Simulation summary

a free-standing (110) film of 8 cation layers cut from monoclinic (P21/c) HfO2, with 1 × (O replaced by 2 F) on each face per 38 Å² cell | one-shot HSE06 on r2SCAN+rVV10 orbitals and geometries (remark: not checked against measurements; the k-mesh can miss a band edge) | energy from the valence band maximum to the vacuum level (average of both surfaces): 9.14 eV | electron affinity χ (two-surface average): 3.30 eV | calculated VBM–CBM gap (counting any surface states): 5.8 eV